Calculated properties

Compound & Case & Theory & Remark & Result \\
\hline
a free-standing (001) film of 6 cation layers cut from polar orthorhombic (Pca21) HfO2 & polar axis c, with 1 NH3 taken up on each face per 26 Å² cell, faces named by its polarization as cut & r2SCAN+rVV10 & not checked against measurements; the film left that phase as it relaxed, and what it became depends on the search & mean bond length in cation layer 1 (counted from the polarization's positive face) 2.094 Å; mean bond length in cation layer 2 (counted from the polarization's positive face) 2.108 Å; mean bond length in cation layer 3 (counted from the polarization's positive face) 2.111 Å; mean bond length in cation layer 4 (counted from the polarization's positive face) 2.111 Å; mean bond length in cation layer 5 (counted from the polarization's positive face) 2.108 Å; mean bond length in cation layer 6 (counted from the polarization's positive face) 2.094 Å \\
free-standing (101) slab of tetragonal (P42/nmc) ZrO$_2$ with 5 cation layers & top and bottom surfaces each with 1 HCl added per 45 Å², Miller indices of the 3.6 × 3.6 × 5.2 Å cell & r2SCAN+rVV10 & not checked against measurements & mean bond length in cation layer 1 (counted from the surface, mean of both faces) 2.157 Å; mean bond length in cation layer 2 (counted from the surface, mean of both faces) 2.159 Å; mean bond length in cation layer 3 (counted from the surface, mean of both faces) 2.161 Å \\
a free-standing (011) film of 8 cation layers cut from monoclinic (P21/c) Hf0.5Zr0.5O2 & Hf and Zr in alternate planes, with 2 × (O replaced by 2 F) on each face per 38 Å² cell & r2SCAN+rVV10 & not checked against measurements & mean bond length in cation layer 1 (counted from the surface, mean of both faces) 2.059 Å; mean bond length in cation layer 2 (counted from the surface, mean of both faces) 2.120 Å; mean bond length in cation layer 3 (counted from the surface, mean of both faces) 2.130 Å; mean bond length in cation layer 4 (counted from the surface, mean of both faces) 2.131 Å \\